Computed values

According to r²SCAN+rVV10, a neutral zinc vacancy defect (VZn) in olivine-type lithium tetrabromozincate (Zn-rich) has an E_form of 4.6 eV.

According to HSE06 with spin-orbit coupling, Li3BiTe3 (space group R-3) has an energy gap Eg from the HSE06 hybrid functional with spin–orbit interaction of 1.35 eV, a valence-band-edge spin splitting calculated with HSE06 of 0.000 meV, a HSE06 k-linear spin-splitting coefficient at the VBM of 0.00 eV Å, a Rashba-like share of the spin pattern at the top of the valence band (HSE06 hybrid functional) of 0.00 %, a CBM spin splitting (HSE06) of 0.000 meV and a linear spin-splitting coefficient at the conduction band minimum (HSE06) of 0.00 eV Å.